DFT results

We ran HSE03 on NiPd2Fe (space group P4/mmm, tetragonal) (ε_biax = +2% in the (001) plane, all other strains zero) and found that its theoretical band gap Eg is 0.0 eV.

When NbW2Mo3Co7 (space group R3m, rhombohedral) is calculated with DFT (PBEsol), the theoretical band gap Eg is 0.0 eV.